Simulation summary

At the HSE06 level, the Fe-Ir-Zn-Ga compound FeIr₄ZnGa₂ (space group P4/mmm) shows a largest spin moment on one atom of 3.653 μB.
According to LAK, RbCaVCl6 (space group P312) has a largest spin moment on one atom of 1.903 μB.
At the MS1 level, the (112̄0) surface plane of rubidium cerium selenide (RbCeSe₂) (space group R3̄m) (4.3 Å thick layer) shows a largest spin moment on one atom of 0.938 μB.
According to r2SCAN, the (001) surface plane of vanadium tantalum oxide (VTaO₄) (space group P2₁/c) (7.5 Å thick layer) has a largest spin moment on one atom of 1.680 μB.